PBE0-D3(BJ) on r2SCAN+rVV10 geometries run on amorphous Hf2Si2O5N2, reaction Si-N + HCl → Si-Cl + H-N of one molecule with one Si-N bond, lowest found in a search over such bonds (remark: barely checked against measurements; a learned potential made the glass; probably about 0.2 eV too low, to judge by coupled cluster on molecules; the search is unsure in glasses with a metal; the molecule may have easier ways to react; the attacked bond doesn't fully break) finished: transition-state energy (relative to the free gas and the empty glass) = 0.77 eV
PBE0-D3(BJ)//ωB97X-D3(BJ) run on product complex of the gas-phase ligand exchange Ru(C2H5)Cp(CO)2 + TiCl4 → RuCpCl(CO)2 + Ti(C2H5)Cl3, spin singlet (remark: not checked against measurements) finished: enthalpy at 298 K relative to the separated reactants = 15.9 kJ/mol
transition-state theory on r2SCAN+rVV10 run on Si4O5N2 glass, reaction Si-O + HBr → Si-Br + H-O of one molecule with one Si-O bond, single site chosen for a low-energy transition state: bond length 1.62 Å, Si under attack with 2 O and 2 N neighbors, departing O with 2 Si neighbors and a bond angle of 132° (remark: not checked against measurements; a learned potential made the glass; may be several orders of magnitude too high; the attacked bond doesn't fully break; no tunnelling or back reaction) finished: log10 of the rate constant in s⁻¹ (once the molecule is beside the bond, 25 °C) = -4.2, log10 of the rate per bond in s⁻¹ (in equilibrium with the gas at 1 bar, 25 °C) = -5.3
r2SCAN with semicore states run on amorphous In-Ga-Zn-O (In:Ga:Zn = 10:1:1), 6 Ga atoms, undefected host, quenched structure no. 5 (remark: such values missed their lab check; a learned potential made the glass) finished: mean size of the quadrupole coupling C_Q of ⁷¹Ga (over all) = 17.6 MHz, mean size of the quadrupole coupling C_Q of ⁷¹Ga (over the 5 bonded to 4 O) = 17.3 MHz
r2SCAN+rVV10 run on isolated Ga adatom on Ir(100) (remark: this method missed its lab check on barriers) finished: hopping diffusion barrier in the easiest direction = 0.908 eV, barrier for exchange with a surface atom = 1.484 eV
r2SCAN run on a-In-Zn-O (cation ratio In:Zn = 1:1), O atom (bonded to 1 In and 3 Zn; 2.94 Å from the defect) at an O vacancy with one H 4.1 Å away (charge -1; as H on metal; the missing O was bonded to 2 In and 2 Zn; the metals nearest to the vacant site are Zn at 1.6 Å, In at 1.8 Å, In at 2.5 Å, In at 3.1 Å and Zn at 3.3 Å) (remark: such values missed their lab check; a learned potential made the glass; metals trap two of the electrons, and in HSE06 such forms are almost never as stable as charge +1) finished: quadrupole coupling C_Q of ¹⁷O = 2.71 MHz, field-gradient asymmetry η = 0.53
r2SCAN+rVV10 run on Zr(0001)/w-Al0.75Y0.25N(0001)/Zr(0001) junction in short circuit, 8 cation layers thick, ordered alloy with zigzag minority-cation chains, hcp Zr strained to match the film, single domain (remark: not checked against measurements) finished: lower principal strain of the electrode to fit the film (positive if tensile) = -0.6 %, higher principal strain of the electrode to fit the film (positive if tensile) = 3.3 %
PBEsol run on SiO2(101) (α-cristobalite, 4.9 single silanols/nm²), band of the bend of CH bonded to two C and Ir (the 4th highest in wavenumber of 8 such; one mode per cell) at the reacting site after the step O-H* + Ir(EtCp)(cod) → O-Ir(cod)* + EtCpH (cod = 1,5-cyclooctadiene), 1.6 nm² per periodic cell (remark: not checked against measurements; another conformer than in r2SCAN+rVV10; the product may have lower forms) finished: infrared intensity (per cell, field normal to the surface) = 6.1 km/mol
transition-state theory on HSE06-D3(BJ)//r2SCAN+rVV10 run on β-Si3N4(0001) with 6.0 × 10¹⁴ Si-H and 6.0 × 10¹⁴ NH cm⁻², etch step (*N)2(*NH)SiH + H2O(g) → (*N)2SiH(OH)···*NH2 (H2O adding across the Si-N back bond (to *NH)), A_cell = 1.50 nm² (remark: r2SCAN+rVV10 missed its lab check on barriers) finished: log10 of the rate of crossing the barrier in s⁻¹ (from the gas at 1 Torr, per free site, 25 °C) = -18.5, log10 of the rate of crossing the barrier in s⁻¹ (from the gas at 1 Torr, per free site, 250 °C) = -9.9, log10 of the rate of crossing the barrier in s⁻¹ (from the gas at 1 Torr, per free site, 600 °C) = -5.2, log10 of the rate constant of crossing the barrier in s⁻¹ (from the adsorbed state, 25 °C) = -13.8, log10 of the rate constant of crossing the barrier in s⁻¹ (from the adsorbed state, 250 °C) = -2.9, log10 of the rate constant of crossing the barrier in s⁻¹ (from the adsorbed state, 600 °C) = 2.8
r2SCAN run on extra Mn atom in porous organosilicate dielectric (SiCOH) with 2 CH3 : 3 Si, lowest-energy site per supercell, averaged over supercells (remark: not checked against measurements; the glass is a bond-switching model) finished: transition level above valence band (+2/+1) = 2.58 eV, transition level above valence band (+1/0) = 3.13 eV
LAK with a full core hole on r2SCAN geometries run on amorphous In-Ga-Zn oxide (In:Ga:Zn = 1:4:1), O atom (neighbours Ga at 1.83 Å (which has 4 O), Ga at 1.85 Å (4 O), In at 2.24 Å (5 O); 2.34 Å from the defect) at an O vacancy (charge +2; the missing O was bonded to 2 Ga and 1 Zn; nearest metals Ga at 2.1 Å, Ga at 2.4 Å, Ga at 2.8 Å, Ga at 3.0 Å and Zn at 3.2 Å) (remark: such values missed their lab check; a learned potential made the glass) finished: shift of the onset of the O K-edge absorption (relative to the same atom without the defect) = 0.32 eV, shift of the centroid of the O K-edge absorption (relative to the same atom without the defect) = -0.30 eV
rev-vdW-DF2 run on adsorbed CH3CHI on Ru(0001) with preadsorbed F at 11.8 atoms/nm², slab cell with a surface area of 1.02 nm² finished: net Bader charge on the adsorbate = 0.39 e, work function change on adsorption = -1.05 eV, highest harmonic wavenumber of the adsorbate = 3051 cm-1
r2SCAN+rVV10 run on one Au atom on free-standing monolayer 1H-MoS2 with two S vacancies, one in each face and as close as they can be, at 6% biaxial tension, at the transition state for passing through finished: distance from the sheet's mid-plane = 1.44 Å, Bader charge of Au = -0.47 e, Hirshfeld moment of Au = 0.06 μB, net spin moment = 1 μB, shortest Au-Mo distance = 2.67 Å, deformation energy of the sheet = 0.41 eV
HSE06 run on indium phosphide (InP), nearest-neighbor P_{In}–P_{In} pair, charge +1, spin 1/2, about C1 symmetry, nucleus: P with 3 In at 2.55 to 2.56 Å and 1 P at 2.63 Å, with the most spin (remark: this charge is never the stable one; the isotropic part lacks core polarization) finished: principal ³¹P hyperfine value (smallest in size) = 845 MHz, principal ³¹P hyperfine value (middle in size) = 849 MHz, principal ³¹P hyperfine value (largest in size) = 1122 MHz
PBEsol on HSE06 geometries run on monoclinic gallium oxide, nearest-neighbor Ti_{Ga}–F_{O} pair, charge +1, spin 1/2, on the O site with 3 Ga at a mean 1.91 Å and the Ga site with 6 O at a mean 2.00 Å, about C1 symmetry, nucleus: Ga with 4 O at 1.83 to 1.86 Å, 3.34 Å from the atom with the most spin (remark: the sign means little, as η is near 1) finished: quadrupole coupling eQVzz/h of ⁶⁹Ga = 15.4 MHz
RPBE//rev-vdW-DF2 run on the reaction TiI4(g) + 3 Si2H6(g) → TiSi2(s) + SiI4(g) + 3 H2(g) + 3 SiH4(g) (remark: this method missed its lab check, putting depositions too far uphill) finished: electronic reaction energy = 0.12 eV, reaction free energy with each gas at 1 bar (200 °C) = -1.24 eV, reaction free energy with each gas at 1 bar (300 °C) = -1.49 eV, reaction free energy with each gas at 1 bar (400 °C) = -1.73 eV